Calculated properties

Y3CuO6 (P-1)
functional: DFT (PBEsol)
remark: without LO-TO splitting
top zone-centre optical mode: 632 1/cm

AlPd5 (No. 65)
functional: DFT (PBEsol)
remark: without LO-TO splitting
top zone-centre optical mode: 246 1/cm

Br2ILi (No. 194)
functional: DFT (PBEsol)
remark: without LO-TO splitting
top zone-centre optical mode: 262 1/cm

Y3RuSn3Ge2 (P-62m)
functional: DFT (PBEsol)
remark: without LO-TO splitting
top zone-centre optical mode: 218 1/cm

LaNaO6Zr2 (No. 15)
functional: MACE-MPA-0 (machine-learned potential)
remark: without LO-TO splitting
top zone-centre optical mode: 735 1/cm

Na3Ba3As2Bi (P-62m)
functional: MACE-MPA-0+D3(BJ) (machine-learned potential)
remark: without LO-TO splitting
top zone-centre optical mode: 174 1/cm

AlCoPt (No. 12)
functional: DFT (PBEsol)
remark: without LO-TO splitting
top zone-centre optical mode: 323 1/cm

Cu5GeSn (No. 123)
functional: PET-OMat-S (machine-learned potential)
remark: without LO-TO splitting
top zone-centre optical mode: 244 1/cm

Na4O5Se (No. 79)
functional: MACE-MPA-0 (machine-learned potential)
remark: without LO-TO splitting
top zone-centre optical mode: 690 1/cm

Fe3Hf4Pt (No. 123)
functional: MACE-MPA-0 (machine-learned potential)
remark: without LO-TO splitting
top zone-centre optical mode: 212 1/cm

LiNa2SbSe4 (No. 82)
functional: PET-OMat-S (machine-learned potential)
remark: without LO-TO splitting
top zone-centre optical mode: 371 1/cm

AgAlZr (No. 189)
functional: hybrid DFT (HSE06)
remark: without LO-TO splitting
top zone-centre optical mode: 318 1/cm

BeOsSi (No. 107)
functional: DFT (PBEsol)
remark: without LO-TO splitting
top zone-centre optical mode: 581 1/cm

CaAl2ZrO6 (R32)
functional: DFT (PBEsol)
remark: without LO-TO splitting
top zone-centre optical mode: 778 1/cm

BeTl2SnTe4 (Fmm2)
functional: PET-OMat-S (machine-learned potential)
remark: without LO-TO splitting
top zone-centre optical mode: 389 1/cm

Ca2N2S (C2/c)
functional: SevenNet-0 (machine-learned potential)
remark: doubtful; without LO-TO splitting
top zone-centre optical mode: 1451 1/cm

SeSn3Te2 (No. 164), +1% axial strain along [0001] at fixed cross-section
functional: DFT (r2SCAN)
remark: without LO-TO splitting
top zone-centre optical mode: 139 1/cm

CdMg3PbSeTe4 (No. 8)
functional: GAM
remark: without LO-TO splitting
top zone-centre optical mode: 241 1/cm

AlBiInP (No. 156)
functional: DFT (PBEsol)
remark: without LO-TO splitting
top zone-centre optical mode: 398 1/cm

OTe5Y4 (No. 12)
functional: DFT (PBEsol)
remark: without LO-TO splitting
top zone-centre optical mode: 651 1/cm

B2 GaRu, biaxially strained by -1.5% in the (001) plane
functional: DFT (r2SCAN)
remark: doubtful: the result may have an error that comes from the set-up or the analysis; without LO-TO splitting
top zone-centre optical mode: 231 1/cm

C4H4As8 (P21/c)
functional: rVV10
remark: without LO-TO splitting
top zone-centre optical mode: 3025 1/cm

C14H16N2O6 (No. 2), at 2 GPa
functional: r2SCAN+D3(BJ)
remark: without LO-TO splitting
top zone-centre optical mode: 3645 1/cm

Co2Ge2Nb (No. 127)
functional: DFT (PBEsol)
remark: without LO-TO splitting
top zone-centre optical mode: 293 1/cm

ScTe4 (No. 124)
functional: MACE-MPA-0 (machine-learned potential)
remark: without LO-TO splitting
top zone-centre optical mode: 233 1/cm

S2Se4Sn2Zr (No. 8)
functional: PET-OMat-S+D3(BJ) (machine-learned potential)
remark: without LO-TO splitting
top zone-centre optical mode: 299 1/cm

Al3As7Ga4 (No. 1)
functional: GFN1-xTB (tight binding)
remark: without LO-TO splitting
top zone-centre optical mode: 334 1/cm

Rb2PdO2 (Immm)
functional: DFT (r2SCAN)
remark: without LO-TO splitting
top zone-centre optical mode: 505 1/cm

C16H20S2 (No. 2), at 1 GPa
functional: rVV10
remark: without LO-TO splitting
top zone-centre optical mode: 3134 1/cm

Ag2SnSe2Te (Cmc21)
functional: MACE-MPA-0 (machine-learned potential)
remark: without LO-TO splitting
top zone-centre optical mode: 204 1/cm

F4O2Os (No. 169), biaxially strained by +1% in the (0001) plane
functional: r2SCAN+D3(BJ)
remark: without LO-TO splitting
top zone-centre optical mode: 1021 1/cm

Cu3MoTe4 (No. 215)
functional: DFT (LDA)
remark: without LO-TO splitting
top zone-centre optical mode: 247 1/cm